First-principles data

r2SCAN+rVV10 gives the etch step *RuCl + *Cl → RuCl2(g) (the Ru is an adatom, and takes Cl from the terrace) on RuAl(110) bearing 4.0 Cl per nm² on the terrace (1.00 nm² cell) (remark: its electronic state is in doubt; r2SCAN+rVV10's magnetism here may be an artefact) a r(Ru-Cl) at the TS, bond formed of 2.49 Å, a Ru–Cl distance at the saddle point, shorter of two bonds broken by the reaction of 3.13 Å, a Ru-Cl distance at the transition state, a bond that the reaction breaks, longer of two of 3.18 Å and a lower-bound estimate of the imaginary harmonic frequency at the transition state of 56 1/cm.